Within PBEsol ΔSCF on HSE06 geometries, a Ge atom (bonded to 1 Si at 2.43 Å and 2 Ge at 2.46 to 2.61 Å; 2.0 Å from the defect's centre; 4.9 Å into the Si0.5Ge0.5 from the interface) at a Si vacancy (charge -1; spin moment 1 μB; 3.5 Å into the Si0.5Ge0.5 from the interface) in a stack of Si0.5Ge0.5 biaxially strained to match the underlying Si(001) substrate (remark: atoms' shifts narrowly missed their lab check; one small model of the interface; includes a move of the unpaired electrons, which photoemission may not show) is found to have a final-state contribution to the Ge 2p binding-energy shift relative to the mean line inside defect-free Si0.5Ge0.5 of -0.28 eV.